First-principles data

| formula | symmetry | case | method | remark | result |
|---|---|---|---|---|---|
| Ca2MgAg3 | P-3m1 | (10-10) surface, 13.0 Å film | r2SCAN | doubtful | D(E) averaged from about 0.2 eV below to about 0.2 eV above E<sub>F</sub> 0.564 states/eV per atom |
| Mo2Zn | - | (10-10) film, about 12 Å thick ({211} on the underlying cubic axes), with W for the outermost Mo | r2SCAN | - | D(E) averaged from about 0.2 eV below to about 0.2 eV above E<sub>F</sub> 0.722 states/eV per atom |
| Sc<sub>5</sub>ZrRh<sub>6</sub>(010) surface | Cmmm | 6.7 Å thin film | r2SCAN | - | D(E) averaged from about 0.2 eV below to about 0.2 eV above E<sub>F</sub> 0.651 states/eV per atom |
| SrRh<sub>2</sub>Sn<sub>2</sub> | P4/nmm | - | optB88-vdW | - | D(E) averaged from about 0.2 eV below to about 0.2 eV above E<sub>F</sub> 0.579 states/eV per atom |
| Hf<sub>5</sub>Mn<sub>4</sub>Ru | P4/mmm | - | PBEsol | - | D(E) averaged from about 0.2 eV below to about 0.2 eV above E<sub>F</sub> 1.011 states/eV per atom; spin polarisation of the electronic states near the Fermi level -57.44 %; Voigt–Reuss–Hill shear modulus 74.88 GPa; Hill-averaged Young's modulus 196.8 GPa; elastic stiffness constant C<sub>11</sub> 315.2 GPa; elastic stiffness constant C<sub>12</sub> 104.5 GPa |
| InPd<sub>4</sub>Sb<sub>3</sub> | - | slab model of the (010) surface, roughly 11 angstroms thick, using the ordered phase's crystallographic axes, outermost antimony atoms replaced by bismuth | PBEsol | doubtful | D(E) averaged from about 0.2 eV below to about 0.2 eV above E<sub>F</sub> 0.528 states/eV per atom |
| CaYS<sub>2</sub>(11-20) surface | P6<sub>3</sub>/mmc | 7.7 Å thin film | LDA | - | D(E) averaged from about 0.2 eV below to about 0.2 eV above E<sub>F</sub> 0.619 states/eV per atom |
| Y<sub>6</sub>Al<sub>2</sub>N(111) surface | Fm-3m | 16.4 Å thin film | HSE06 | - | D(E) averaged from about 0.2 eV below to about 0.2 eV above E<sub>F</sub> 0.705 states/eV per atom |